Calculated properties

We ran HSE06 on a pair made of yttrium at the lanthanum position and strontium at the lanthanum position in hexagonal La2O3 (charge 0, spin 1/2, about C1 symmetry, nucleus: La with 7 O at 2.36 to 2.73 Å, 2.66 Å from the atom with the most spin) (remark: a lower, rearranged state exists; the isotropic part lacks core polarization) and found that its A_iso(¹³⁹La) is -15.2 MHz and its anisotropic ¹³⁹La hyperfine coupling constant b (A∥ = a + 2b) is -1.04 MHz.

When C on O's site next to La on Hf's site in monoclinic HfO2 (P21/c) (charge 0, spin 1/2, on the O site with 4 Hf at a mean 2.20 Å, about C1 symmetry, nucleus: La with 6 O at 2.24 to 2.45 Å and 1 C at 2.56 Å, part of the defect, 2.56 Å from the atom with the most spin) is calculated with r²SCAN on HSE06 geometries (remark: the isotropic part lacks core polarization), the A_iso(¹³⁹La) is 7.27 MHz and the anisotropic ¹³⁹La hyperfine coupling constant b (A∥ = a + 2b) is 19.9 MHz.